Simulation summary

Calculations on Br2 Cl1 Cs4 H1 in #10 with DFT (PBEsol) (remark: without LO-TO splitting) yield a highest-frequency Γ mode without LO–TO splitting of 432 cm⁻¹.